DFT results

tetragonal BaICl in P4/nmm | r2SCAN+rVV10 | compression modulus 30 GPa
LiLaSb in P63/mmc, (10-11) surface | RPBE | C adsorption energy (RPBE) 1.35 eV
Pb15CdTe16 in Im-3m | HSEsol | magnetic moment 0.00 Bohr magnetons per atom
trigonal TbAl2Si2 (10-12) surface in P-3m1 | r2SCAN | WF 4.28 eV
triclinic KSn(SO4)F in P-1 | HSE06 | theoretical lowest direct bandgap 5.00 eV | theoretical E_gap with SO coupling 4.77 eV
LiCu2 in Fd-3m | r2SCAN | modulus of rigidity 40 GPa | Young's modulus 104 GPa
orthorhombic Zr3TiC4 in Cmmm | r2SCAN | compression modulus 234 GPa
tetragonal HfNiAu (110) surface in I4mm, ISPIN = 1 | r2SCAN | γ_surf 1.63 J m-2
SmAgZnP2 in P2/m | HSE06 (remark: 4f moments left out) | magnetic moment 0.00 Bohr magnetons per atom
rhombohedral Ca2FeNi16 in R3m | r2SCAN | modulus of rigidity 82 GPa | Young's modulus 209 GPa
tetragonal MnCoGa in I4mm | r2SCAN | magnetic moment 1.67 Bohr magnetons per atom
cubic Sc2Ti2O7 in Fd-3m | r2SCAN+rVV10 | electron DOS mass 1.29 m_0 | m*_DOS,h 4.92 m_0 | minimum CB to CB+1 separation ΔE_min around the CBM 0.37 eV | electron effective mass in the lightest direction 1.44 m_0 | heaviest principal electron mass 1.44 m_0 | splitting between the spin-up and spin-down conduction band minima 0.00 eV
Cu5Au6In in P2/m | r2SCAN | volumetric mass density 14.57 g/cm3 | ΔE vs. competing phases 27 meV atom⁻¹ | E_coh per atom 3.60 eV per atom | Fermi-level density of states 0.29 per eV per atom
monoclinic Fe3NiSi in C2/m | r2SCAN | magnetic moment 1.62 Bohr magnetons per atom
tetragonal AgInTe2 in I-42d | r2SCAN+rVV10 | heat of formation -0.33 eV per atom [measured: formation enthalpy -123 kJ/mol]
Ca3In2O6 in Pmc21 | HSEsol | heat of formation -2.46 eV per atom
monoclinic In2ZrSe3 in P21/m | r2SCAN | heat of formation -0.98 eV per atom
triclinic Ti4SnO10 in P-1 | HSE06 | theoretical energy gap 3.52 eV
YCuTe2 in C2/m | r2SCAN+rVV10 | cell volume per atom 27.3 A^3/atom
alpha-Cs2MoO4 in Pnma, hydrogen in an interstitial position (H_i) | the study of a defect (r2SCAN, against HSE06's band edges) | defect formation energy (DFE) with E_F at the center of the band gap, under defect-favoring growth conditions 0.63 eV
monoclinic BaBi2O4 in C2/m, silicon in an interstitial position (Si_i) | r2SCAN+rVV10, against HSE06's band edges | donor energy level below the bottom of the conduction band 0.61 eV | ionisation energy of the defect's deepest level with respect to the closer band edge 1.37 eV
cubic Mg6HfS8 in Fm-3m | r2SCAN | cell volume per atom 18.8 A^3/atom
monoclinic HfNb6Mo2 in C2/m | r2SCAN | modulus of rigidity 39 GPa | Young's modulus 109 GPa
AlN | an optimally tuned hybrid | theoretical energy gap 6.51 eV [measured: band gap 6.3 eV (direct)]